Task: estimate the PBEsol result for NaRhSe2 (P-3m1) (remark: doubtful).
Answer: total (electronic + ionic) dielectric constant 17

Q: What does PBEsol give for Sc2RuFe (P4/mmm) (remark: doubtful)?
A: The mean Fermi velocity ⟨vF⟩ is 2.895 10⁵ m/s.

Q: What does MS-PBEl give for AuZn3 (Pm-3m) (on the lattice of AuNi3)?
A: The N(E) within ~0.2 eV of EF is 0.178 states/eV per atom and the mean Fermi velocity ⟨vF⟩ is 14.95 10⁵ m/s.

Q: What does HSE06+D3(BJ) give for ZrTiTe4 (P2/m) (-3% [001] uniaxial strain)?
A: The lowest ω_opt(Γ) (< 0 if imaginary) is 80.10 cm-1.

Q: What does LDA give for LaYRu2Co2B4 (C222)?
A: The N(E) within ~0.2 eV of EF is 0.279 states/eV per atom.

Q: What does PBEsol give for KLi2BiS4 (I-42m) (remark: doubtful)?
A: The total (electronic + ionic) dielectric constant is 10.

Task: estimate the LDA result for GeSn6C (P3m1) (biaxially strained by +1.2% in the (0001) plane).
Answer: calculated energy band gap 0.0 eV

Q: What does r²SCAN+rVV10 give for Rb2V2Br5Cl (Amm2) (remark: not the ground state)?
A: The volume per atom is 29 Å3/atom.

Q: What does LDA give for NbCo3Al2 (P4/mmm) (at 20 GPa)?
A: The calculated energy band gap is 0.0 eV.

Task: estimate the r²SCAN result for InAlSb2 (P2/m).
Answer: calculated density 6.035 g/cc, average nearest-neighbor distance ⟨dNN⟩ 2.860 Å, cell parameter a 5.207 Å, b-axis length 4.132 Å, c lattice constant 5.255 Å and conventional-cell β 110.3 °

Task: estimate the r²SCAN result for Al2In2N2PAs (Pmm2) (biaxially strained by -1% in the (100) plane).
Answer: lowest ω_opt(Γ) (< 0 if imaginary) 88.59 cm-1

Task: estimate the r²SCAN result for Zr3Nb3C4 (C2).
Answer: total EPC strength λ 0.760 and 300 K electron mean free path 1.958 nm

Task: estimate the PBEsol result for SrPdCd4 (P-6m2).
Answer: lowest ω_opt(Γ) (< 0 if imaginary) 44.47 cm-1

Q: What does r²SCAN give for Cu2S3 (Fdd2)?
A: The calculated density is 4.137 g/cc, the average nearest-neighbor distance ⟨dNN⟩ is 2.223 Å, the cell parameter a is 10.24 Å, the b-axis length is 15.30 Å, the c lattice constant is 4.577 Å and the average distance from the Cu site to its 3 nearest neighbors is 2.267 Å.

Q: What does PET-OMat-S (machine-learned potential) give for VW (Fd-3m) (+0.75% biaxial strain in the (111) plane)?
A: The strain energy is 1.249 meV atom⁻¹ and the average in-plane stress (σxx + σyy)/2 (tensile > 0) is 1.821 GPa.

Task: estimate the PBEsol result for α-Zr2N2S.
Answer: elastic stiffness coefficient c33 260.2 GPa, elastic stiffness coefficient c44 100.9 GPa, isotropic Poisson ratio (VRH) 0.287, isotropic aggregate VP 7.066 km/s, transverse wave speed cT in a polycrystalline solid 3.859 km/s and Debye characteristic temperature from elastic data 528.4 K